DFT results

crystal  case  functional  remark  ΔE of dissociation at 0 K [eV]
gas-phase dissociation RuH(hfac)(CO)2⁻ → Ru(hfac)(CO)2⁻ + H  hfac: hexafluoroacetylacetonato  ωB97M-V//ωB97X-D3(BJ)  not checked against measurements  2.21
the gas-phase dissociation Cr(CO)5(NH3)⁺ → Cr(CO)5⁺ + NH3  -  ωB97M-V//ωB97X-D3(BJ)  not checked against measurements; far from the other functionals; the double hybrid and the other functionals disagree; a ground state's spin is unsure  1.79
gas-phase dissociation SeMe(OSiMe3)⁺ → Se(OSiMe3)⁺ + CH3  -  ωB97M-V//ωB97X-D3(BJ)  not checked against measurements  2.91
gas-phase dissociation Hf(OMe)4(SMe2)⁺ → Hf(OMe)4⁺ + Me2S  -  ωB97M-V//ωB97X-D3(BJ)  not checked against measurements  1.63